First-principles data

* hexafluoroacetylacetone (enol) adsorbed on hydroxylated monoclinic HfO2(001), with 7.6 bridging OH per nm², molecular adsorption, coverage 0.95 nm⁻²: rev-vdW-DF2//r2SCAN+rVV10 (remark: not checked against measurements; at best metastable, as a reacted form is lower in r2SCAN+rVV10) adsorption energy E_ads (negative = exothermic) -0.68 eV
* clean monoclinic ZrO2(-111) slab, N atom (bonded to 2 C and Si) of intact adsorbed SiH(NMe2)3, adsorption density 0.75 nm⁻²: r2SCAN ΔSCF on r2SCAN+rVV10 geometries (remark: its lab check passed, but had no case like this) N 1s binding energy (referenced to the vacuum level of the adsorbate-free surface, calibrated to one measured line) 403.02 eV
* a free-standing (001) film of 6 cation layers cut from θ (C2/m) Al2O3, indexed on a 11.8 × 2.9 × 5.6 Å cell, 2×1 cell, with 3 H2O taken up on each face per 34 Å² cell: r2SCAN+rVV10 (remark: this method missed its lab check) ΔE per adsorbed H2O with respect to the clean film (negative when adsorption is favored) -1.978 eV
* BAs (F-43m) at 6.25% C occupancy of the As site (2.3×10²¹ C atoms per cm³), neutral dopants in a periodic supercell, undoped r2SCAN lattice parameters: r2SCAN (remark: not checked against measurements) average linear lattice strain if the cell were allowed to relax -1.247 %, dopant-induced linear strain normalized to dopant density -5.46 Å3, calculated lattice-strain contribution to the doping-induced band gap change -0.039 eV
* amorphous phase of AlN, reaction Al-N + H2S → Al-SH + H-N of one molecule with one Al-N bond, search over bonds of this kind, lowest result: rev-vdW-DF2 on r2SCAN+rVV10 geometries (remark: barely checked against measurements; a learned potential made the glass; probably about 0.2 eV too low, to judge by coupled cluster on molecules; the search is unsure in glasses with a metal; the molecule may have easier ways to react; the attacked bond doesn't fully break) E(TS) − E(free molecule) − E(empty glass) 1.84 eV
* In-Ga-Zn oxide (amorphous, 5:1:6 metal atomic ratio), O atom (bonded to 3 In and 1 Zn; 3.90 Å from the defect) at an O vacancy (charge 0; the missing O was bonded to 4 Zn; nearest metals Zn at 1.6 Å, Zn at 1.6 Å, Zn at 1.7 Å, Zn at 2.1 Å and Ga at 3.5 Å): r2SCAN (remark: not checked against measurements; a learned potential made the glass; with the core hole its sign may differ) initial-state O 1s core-level binding energy shift relative to the O average in the defect-free film -0.46 eV, initial-state ΔBE(O 1s) vs. the same atom without the defect -0.08 eV
* gallium zinc oxide (amorphous, 1 Ga per 1 Zn), O atom (bonded to 2 Ga and 1 Zn; 3.10 Å from the defect) at interstitial H (charge +1; as a hydroxyl; nearest metals Zn at 2.5 Å, Ga at 2.5 Å, Zn at 2.5 Å, Zn at 2.6 Å and Ga at 2.8 Å): LAK on r2SCAN geometries (remark: such values missed their lab check; a learned potential made the glass; includes a lasting rearrangement of the glass; the sign means little, as η is near 1) ¹⁷O QCC (C_Q) -4.29 MHz
* reaction Ru(CH3)Cp(CO)2* → Ru(cyclo[CCHCHCHCH])(CH3)(CO)2* + H* on Ru(0001) precovered with 7.5 CO per nm², A = 1.59 nm²: harmonic transition-state theory on RPBE//rev-vdW-DF2 (remark: may be too fast, as any rise to the separated fragments isn't counted) log10(reaction probability per collision from the gas) at 300 °C, site blocking by the layer ignored -26.6
* In-Ga-Zn oxide (amorphous, 3:2:1 metal atomic ratio), O atom (of a hydroxyl; neighbours Ga at 2.02 Å (which has 5 O), In at 2.16 Å (5 O), In at 2.27 Å (6 O); H at 0.996 Å; 1.0 Å from the defect) at an O vacancy holding two H (charge +2; as one H on metal and a hydroxyl; the missing O was bonded to 2 In, 1 Ga and 1 Zn; nearest metals Zn at 1.8 Å, Ga at 1.9 Å, In at 2.8 Å, In at 2.8 Å and In at 3.2 Å): r2SCAN (remark: not checked against measurements; a learned potential made the glass; without the cell's charged background, about 0.2 eV higher per unit of positive charge; with the core hole its sign may differ) initial-state O 1s core-level binding energy shift relative to the O average in the defect-free film 1.28 eV, initial-state ΔBE(O 1s) vs. the same atom without the defect 1.37 eV
* In-Ga-Zn oxide (amorphous, 3:1:1 metal atomic ratio), nearest metal to an H on metal at an O vacancy holding one H (charge +1): HSE06 on r2SCAN geometries (remark: such values missed their lab check; a learned potential made the glass) average absolute value of e²qQ/h (C_Q) for ⁶⁷Zn at 6 such sites occupied by zinc 19.3 MHz, smallest magnitude of C_Q = e²qQ/h for ⁶⁷Zn among 6 sites where the species is Zn 8.9 MHz, unsigned ⁶⁷Zn QCC (C_Q), max. over 6 Zn sites 31.7 MHz, 1σ scatter of absolute ⁶⁷Zn C_Q values over 6 sites occupied by Zn 8.1 MHz
* pristine Ir(111) slab, band of the in-plane vibration of H bonded to three Ir (the lower in wavenumber of 2 such; one mode per cell) at the reacting site after the step Ru(EtCp)2 → C14H17Ru* + H* (Ru(EtCp)2 dissociates at a C-H bond of an ethyl's CH3), simulation cell of 1.0 nm²: rev-vdW-DF2 (remark: such values missed their lab check in r2SCAN+rVV10; the product may have lower forms) harmonic frequency 572 1/cm
* amorphous Ga-Zn oxide (Ga:Zn = 1:5), 13 non-hydroxyl O atoms (those within 4 Å of the defect) at interstitial H (charge -1; as a hydroxyl; nearest metals Zn at 2.5 Å, Zn at 2.5 Å, Zn at 2.6 Å, Zn at 2.6 Å and Zn at 2.9 Å): r2SCAN (remark: not checked against measurements; a learned potential made the glass; it may ionize in a larger cell; metals trap two of the electrons, and in HSE06 such forms are almost never as stable as charge +1; includes a lasting rearrangement of the glass; without the cell's charged background, about 0.2 eV higher per unit of positive charge) average initial-state O 1s core-level binding energy shift relative to the same atoms in the defect-free structure -0.09 eV
* (0001) face of beta-Si3N4 bearing 6.0 OH and 6.0 NH species per square nanometre, C atom (in C8H25N4Zr; bonded to 3 H and N; one of 8 alike) of reacted Zr(NMe2)4 (turned into C8H25N4Zr (with H from the slab, on O)), adsorption density 0.67 nm⁻²: HSE06 ΔSCF on r2SCAN+rVV10 geometries (remark: its lab check passed, but had no case like this; the surface is metastable, as it has a lower form; other products may be lower) C 1s binding energy (referenced to the vacuum level of the adsorbate-free surface, calibrated to one measured line) 291.05 eV
* RuSi (Pm-3m), Ar in an interstitial position, minimum-energy configuration, Ar_Si plus kicked-out Si, Ar coordination 8 Ru + 7 Si, off-lattice host Si: r2SCAN ħω_min of the three Ar normal modes (frozen host) 32 meV, intermediate ħω of the three localized Ar modes in a rigid host lattice 36 meV, energy of the highest of the three local vibrational modes of Ar in a frozen host lattice 37 meV
* Ga2O3 (amorphous), Ga atom (bonded to 4 O at 1.80 to 1.85 Å), no defects, quench #5: r2SCAN (remark: such values missed their lab check; a learned potential made the glass; the sign means little, as η is near 1) ⁷¹Ga quadrupolar coupling constant C_Q 13.2 MHz, electric field gradient asymmetry parameter 1
* RuTi (Pm-3m), Y migration by the vacancy mechanism, on Ti's site, paired with a vacancy of Ti: r2SCAN Q_Bader(Y), lowest-energy state 1.45 e, local magnetic moment on Y in the most stable configuration 0 μ_B, ΔV_rel (ground state) 3.8 Å3, shortest Y–Ru interatomic distance in the most stable configuration 2.70 Å, shortest Y–Ti interatomic distance in the most stable configuration 3.12 Å
* isolated Ir adatom on strained Al(111) (in-plane ε_xx = ε_yy = −1.5%): transition-state theory on RPBE (remark: not checked against measurements; the prefactor is assumed, and may be tenfold off) hopping rate per path in the easiest direction at 25 °C 2.8e+09 s⁻¹, hopping rate per path in the easiest direction at 100 °C 1.6e+10 s⁻¹, hopping rate per path in the easiest direction at 250 °C 1.3e+11 s⁻¹, hopping rate per path in the easiest direction at 400 °C 4.6e+11 s⁻¹
* α-cristobalite SiO2(101) slab bearing 4.9 single silanols (≡Si-OH) per square nanometer of surface, band of the Si-O stretch of O bonded to Ru and Si (one mode per cell) at the reacting site before the step O-Ru(C5H5)* + HCOOH → O-Ru(O2CH)* + CpH (earlier: RuCp2 binds at O-H and loses Cp as CpH), simulation cell of 1.6 nm²: rev-vdW-DF2 (remark: such values missed their lab check in r2SCAN+rVV10) harmonic frequency 983 1/cm
* the reaction MoF6* → MoF5* + F* on Mo(110) precovered with 3.6 CH3 per nm², 1.12 nm² cell: harmonic transition-state theory on RPBE//rev-vdW-DF2 (remark: any barrier to entering the layer is left out; the saddle is mainly another motion than the bond's breaking; may be too fast, as any rise to the separated fragments isn't counted; further bonds break past the saddle) log10(reaction probability per collision from the gas) at 300 °C, site blocking by the layer ignored 0.0
* La,H-codoped polar orthorhombic HfO2 (Pca2₁) with La on 3.12% of cation sites and H on 1.56% of anion sites, unstressed, one Hf31LaO63H SQS, +P to −P along the lowest unconstrained path located, 32 f.u. switched: r2SCAN+rVV10 (remark: not checked against measurements) switching barrier E_b 60.4 meV per formula unit
* Rh(EtCp)(cod) adsorbed on Rh(111) precovered with 7.6 O per nm², 1.57 nm² cell, cod: 1,5-cyclooctadiene: r2SCAN+rVV10//rev-vdW-DF2 (remark: the same calculation in rev-vdW-DF2 missed its lab check on clean surfaces; includes a transfer of charge that depends on the cell, and is probably overstated; the layer has a lower arrangement that the search missed; the search may have missed a lower arrangement of the layer; the slab's lower magnetic state isn't used) E_ads (negative if bound) -1.56 eV
* rutile GeO2 (P42/mnm), Hg-for-Ge substitution, charge +1, spin 1/2, about D2h symmetry, nucleus: Ge with 6 O at 1.83 to 1.91 Å, 3.5 Å from the atom with the most spin, mean of 4 alike: r2SCAN on HSE06 geometries (remark: the isotropic part lacks core polarization) isotropic component of the germanium-73 hyperfine tensor 2.86 MHz, ⁷³Ge dipolar hyperfine constant T (A∥ = a_iso + 2T) -0.33 MHz
* breakdown of NH2NH already adsorbed on nickel (111) into NH2* and NH*: r2SCAN+rVV10//rev-vdW-DF2 (remark: not checked against measurements) energy of reaction with all species adsorbed separately -1.27 eV
* the aqueous cleavage of the Ge-Ge bond of Ge(OGeH3)2(GeH3)-GeH3 (a cluster model of germanium under its native oxide) by F⁻, 3 further explicit waters, etchant at 1 mol/L, direct path with no adduct: ωB97M-V/SMD//B3LYP-D4 (remark: this method missed its lab check; no saddle was found, so a constrained structure stands in for it) electronic energy of the first transition state relative to the separated reactants (Ge-F forms and Ge-Ge breaks) 36.0 kJ/mol, electronic energy of TS2 (Ge–O bond formation) relative to separated reactants 41.0 kJ mol⁻¹